crystal  space group  theory  result
BaFe2O4 (barium monoferrite)  P6_322  r²SCAN+U shifted to the HSE06 gap  n∞ 1.93; optical dielectric constant 3.71; refractive index at 589 nm 1.98; birefringence in the long-wavelength limit 0.020; birefringence (λ = 589 nm) 0.024; Abbe number (νd) 22
Rb2Y2ZrSe6  C2/m  r²SCAN+rVV10 shifted to the HSE06 gap  n∞ 2.36; optical dielectric constant 5.58; refractive index at 589 nm 2.59; birefringence in the long-wavelength limit 0.197; birefringence (λ = 589 nm) 0.319; direct absorption edge (α = 1 μm⁻¹) 2.86 eV
MnTiS4  P2/m  r²SCAN+rVV10 shifted to the HSE06 gap  n∞ 3.94; optical dielectric constant 15.5; refractive index at 589 nm 3.86; birefringence in the long-wavelength limit 1.187; birefringence (λ = 589 nm) 0.855; direct absorption edge (α = 1 μm⁻¹) 0.90 eV
PbEu2I6  R-3m  r²SCAN+rVV10 shifted to the HSE06 gap  n∞ 2.04; optical dielectric constant 4.15; refractive index at 589 nm 2.13; birefringence in the long-wavelength limit 0.065; birefringence (λ = 589 nm) 0.096; direct absorption edge (α = 1 μm⁻¹) 2.77 eV
AgBr2Cl  Cm  r²SCAN+rVV10 shifted to the HSE06 gap  n∞ 2.54; optical dielectric constant 6.44; refractive index at 589 nm 3.11; birefringence in the long-wavelength limit 1.558; birefringence (λ = 589 nm) 2.563; direct absorption edge (α = 1 μm⁻¹) 2.11 eV
RaB2H6  R3m  r²SCAN+rVV10 shifted to the HSE06 gap  n∞ 1.78; optical dielectric constant 3.17; refractive index at 589 nm 1.81; birefringence in the long-wavelength limit 0.027; birefringence (λ = 589 nm) 0.026; Abbe number (νd) 37
KCmTe4  P4/nbm  r²SCAN+rVV10 shifted to the HSE06 gap  n∞ 3.13; optical dielectric constant 9.81; refractive index at 589 nm 3.84; birefringence in the long-wavelength limit 0.959; birefringence (λ = 589 nm) 1.877; direct absorption edge (α = 1 μm⁻¹) 1.64 eV
KAsS3  P2_1  r²SCAN+rVV10 shifted to the HSE06 gap  n∞ 2.34; optical dielectric constant 5.46; refractive index at 589 nm 2.53; birefringence in the long-wavelength limit 0.290; birefringence (λ = 589 nm) 0.410; direct absorption edge (α = 1 μm⁻¹) 2.75 eV
AcPdI  R-3m  r²SCAN+rVV10 shifted to the HSE06 gap  n∞ 4.22; optical dielectric constant 17.8; refractive index at 589 nm 2.65; birefringence in the long-wavelength limit 1.684; birefringence (λ = 589 nm) 0.167; direct absorption edge (α = 1 μm⁻¹) 0.62 eV
SrCuSbSe3  P2_1/m  r²SCAN+rVV10 shifted to the HSE06 gap  n∞ 3.11; optical dielectric constant 9.64; refractive index at 589 nm 3.72; birefringence in the long-wavelength limit 0.136; birefringence (λ = 589 nm) 0.372; direct absorption edge (α = 1 μm⁻¹) 1.89 eV
NaPmTe2  R-3m  r²SCAN+rVV10 shifted to the HSE06 gap  n∞ 2.64; optical dielectric constant 6.95; refractive index at 589 nm 3.01; birefringence in the long-wavelength limit 0.172; birefringence (λ = 589 nm) 0.316; direct absorption edge (α = 1 μm⁻¹) 2.77 eV
Sr2InF7  P21/c  r²SCAN shifted to the HSE06 gap  n∞ 1.51; optical dielectric constant 2.27; refractive index at 589 nm 1.51; birefringence in the long-wavelength limit 0.006; birefringence (λ = 589 nm) 0.007; Abbe number (νd) 95